Calculations on hexagonal LaPd₆Sn₄ (P6̄m2) with r2SCAN yield a shear modulus of 24 GPa and a Young's modulus of 67 GPa.

Calculations on hexagonal Mg₃Pd (P6₃/mmc) with r2SCAN yield a bulk modulus of 64 GPa.

Calculations on zincblende GaAs (temperature: 300) with r2SCAN yield a lattice thermal conductivity along c at 300 K by the Boltzmann equation in r2SCAN of 44.30 W/(m K). As measured, it has a thermal conductivity of 0.46 W/(cm K), or 46 W/(m K) (300 K).

With r2SCAN+rVV10, we obtain for tetragonal ordered BeSn₀.₅Si₀.₅P₂ (I4̄) a density of 3.31 g/cm³, an energy above competing phases of 15 meV/atom and a cohesive energy of 4.14 eV/atom.

Calculations on trigonal CaAlSiH (P3m1) with r2SCAN+rVV10 yield a formation energy of -0.48 eV/atom.

With ensemble Monte Carlo (on r2SCAN's valleys corrected by HSE06), we obtain for monoclinic Ag₂GeSeS₂ (Cc) (bands: hse06, direction: fastest, kelvin: 300, field: 100, length: 50) a mean velocity of electrons over their first 50 nm at 100 kV/cm of 2.72 10⁷ cm/s and an electron mobility along the field by Monte Carlo of 930 cm²/(V s).

With r2SCAN+rVV10, we obtain for orthorhombic BiSbS₃ (Pnma) a formation energy of -0.38 eV/atom.

With Boltzmann equation in r2SCAN, we obtain for Zn2PN3 (Cmc21) a share of the lattice thermal conductivity that is tunnelling between modes at 300 K by the Boltzmann equation in r2SCAN of 0.64 %, a ratio of the best direction's lattice thermal conductivity to the worst's at 300 K by the Boltzmann equation in r2SCAN of 1.25, a lattice thermal conductivity in its worst direction at 300 K by the Boltzmann equation in r2SCAN of 26.88 W/(m K), a mean width of the phonons, as a share of their frequency, at 300 K by the Boltzmann equation in r2SCAN of 1.06 % and a mean lattice thermal conductivity in r2SCAN at 300 K of 30.07 W/(m K).

With r2SCAN, we obtain for monoclinic Sc₅Mo₂ (C2/m) a magnetic moment of 0.00 μB/atom.

With HSE06, we obtain for zincblende MgS a magnetic moment of 0.00 μB/atom.

With r2SCAN, harmonic, we obtain for In2SnTe (I-42d) a lowest optical phonon at Γ (negative if imaginary) by r2SCAN of 36 cm⁻¹, a highest phonon at Γ without the LO shift by r2SCAN of 195 cm⁻¹, a lowest phonon among the waves that double the cell (negative if imaginary) by r2SCAN of 28 cm⁻¹, a most imaginary phonon (negative, or 0 if there is none) by r2SCAN of 0 cm⁻¹, a top of the phonon spectrum by r2SCAN of 195 cm⁻¹ and a mean phonon frequency by r2SCAN of 105 cm⁻¹.

Calculations on Bi2O2(SO3) (P1) with r2SCANh yield a magnetic moment of 0.00 μB/atom.

With HSE06+D3, we obtain for rhombohedral ordered Ga₀.₅Al₀.₅Sb (R3m) a calculated least direct gap of 1.21 eV, a calculated band gap with spin-orbit coupling of 0.98 eV, a density of 5.07 g/cm³ and an energy above competing phases of 4 meV/atom.

Calculations on the (111̄) monoclinic InIr₂O₆ surface (P2₁/m) with r2SCAN yield a surface energy of 1.32 J/m2.

Calculations on orthorhombic LaMg₄Pd (Pmma) with anisotropic Eliashberg theory in r2SCAN yield a superconducting temperature by anisotropic Eliashberg theory in r2SCAN, with any correction for spin-orbit coupling of 0.6 K.

With r2SCAN, we obtain for monoclinic Li₃BaSn₂ (C2/m) a bulk modulus of 28 GPa.

Calculations on molybdite (MoO₃) with r2SCAN+D4 yield a bulk modulus of 54 GPa.

With r2SCAN, we obtain for tetragonal Nb₅Te₄ (I4/m) a bulk modulus of 55 GPa.

With r2SCAN, we obtain for the (001) tetragonal CaIr₄Si₃ surface (P4/mmm) a work function of 1.98 eV.

With Eliashberg theory (on r2SCAN's linear response, with PBEsol's spin-orbit correction), we obtain for rhombohedral Ac₄Ir₂I (R3̄m) a Sommerfeld coefficient γ in r2SCAN, with any correction for spin-orbit coupling of 13.32 mJ/(mol K²), a superconducting temperature by anisotropic Eliashberg theory in r2SCAN, with any correction for spin-orbit coupling of 0.0 K, an electron-phonon coupling λ in r2SCAN, with any correction for spin-orbit coupling of 0.33, a superconducting temperature by isotropic Eliashberg theory in r2SCAN, with any correction for spin-orbit coupling of 0.0 K, a product of λ and the phonons' mean square energy of 24.3 meV² and a logarithmic mean energy of the phonons that couple in r2SCAN, with any correction for spin-orbit coupling of 7.6 meV.

With Boltzmann equation in r2SCAN, we obtain for double perovskite Ca₂ScSbO₆ a share of the lattice thermal conductivity that is tunnelling between modes at 300 K by the Boltzmann equation in r2SCAN of 7.75 %, a ratio of the lattice thermal conductivity in r2SCAN at 300 K in the best direction to that in the worst of 1.11, a lattice thermal conductivity in r2SCAN at 300 K in the worst direction of 6.68 W/(m K), a mean width of the phonons, as a share of their frequency, in r2SCAN at 300 K of 1.8 % and a mean lattice thermal conductivity at 300 K by the Boltzmann equation in r2SCAN of 6.93 W/(m K).

With r2SCAN, we obtain for L21 ScCu₂Al a bulk modulus of 119 GPa.

With PBEsol, we obtain for the (110) tetragonal Zr₂Ge surface (I4/mcm) a surface energy of 2.30 J/m2.

With r2SCAN, we obtain for the (201̄) monoclinic Sc₈OsPt₂ surface (C2/m) a work function of 3.32 eV.